Formula	Symmetry	Theory	Remark	top zone-centre optical mode [cm-1]
LaAuS2	C2/m	MACE-MPA-0 (machine-learned potential)	without LO-TO splitting	361
In3Al2N2P3	R3m	DFT-PBEsol	without LO-TO splitting	684
TaW4Ir5	P4/mmm	PET-OMat-S (machine-learned potential)	without LO-TO splitting	192
Ba2Zn2PAsO	Cm	SevenNet-l3i5 (machine-learned potential)	without LO-TO splitting	258
YZn4Ga2	Cmmm	PET-MAD-S 1.6 (machine-learned potential)	without LO-TO splitting	245
Sc2Pd2Ga	Immm	SevenNet-0 (machine-learned potential)	without LO-TO splitting	215
Na2TiNi2S4	C2/m	DFT-r2SCAN	without LO-TO splitting	350
Pt5Ni4	I4/mmm	DFT-PBEsol	without LO-TO splitting	217
Sc3RuAg2	P4/mmm	DFT-PBEsol	without LO-TO splitting	295
ordered LaIn0.25Ga0.75	R-3m	PET-MAD-S 1.6 (machine-learned potential)	without LO-TO splitting	146
TiCrIrZn	F-43m	DFT-PBEsol	without LO-TO splitting	271
ordered GaP0.2As0.6Sb0.2	R3m	PET-OMat-S (machine-learned potential)	without LO-TO splitting	334
FeNi6	R-3	EAM (force field)	without LO-TO splitting	354
ordered W0.25Mo0.75SeTe	Cm	PET-OMat-S+D3(BJ) (machine-learned potential)	without LO-TO splitting	317
MgHgZnS3	Imm2	PET-OMat-S+D3(BJ) (machine-learned potential)	without LO-TO splitting	365
VNi5	Cmmm	DFT-PBEsol	without LO-TO splitting	289
CaAuAs	P-6m2	DFT-PBEsol	without LO-TO splitting	194
AuCu2SiS4	I-42m	MACE-MPA-0 (machine-learned potential)	without LO-TO splitting	430
K2MnHgCl6	P-1	PET-OMat-S (machine-learned potential)	not the ground state; without LO-TO splitting	236
Rb4IrO4	I4/m	DFT-PBEsol	not the ground state; without LO-TO splitting	677
SrPt2In2	C2/m	MACE-MPA-0 (machine-learned potential)	without LO-TO splitting	142
YTeBr	Pmmn	DFT (LDA)	without LO-TO splitting	205
AgCd2GaO4	I-42m	SevenNet-l3i5 (machine-learned potential)	without LO-TO splitting	594
Mg3PdGa2Al3	P-62m	PET-OMat-S (machine-learned potential)	without LO-TO splitting	279
HfZrCS	R3m	MACE-MPA-0 (machine-learned potential)	without LO-TO splitting	476
PtPd2Ge4	R-3m	DFT-PBEsol	without LO-TO splitting	219
Fe5Al2	R-3m	DFT-PBEsol	without LO-TO splitting	401
SrAuP	I-4m2	DFT-PBEsol	without LO-TO splitting	311
ordered TiIn0.8Al0.2	P4/mmm	DFT-PBEsol	without LO-TO splitting	321
PdAu4In	C2/m	DFT-PBEsol	without LO-TO splitting	154
Ta6W5Al	Immm	DFT-PBEsol	without LO-TO splitting	306
ordered Sn0.8Ge0.2Se	I4	MACE-MPA-0 (machine-learned potential)	without LO-TO splitting	144